## diamond cubic elemental silicon, substitutional Te, neutral
DFT-PBEsol results
remark: rough, as its electronic state depends on the k-points; sensitive to a small gap between the defect's levels
on-site force constant of Te (softest direction): 7.5 eV/Å²
on-site force constant of Te (intermediate direction): 7.5 eV/Å²
on-site force constant of Te (stiffest direction): 8.6 eV/Å²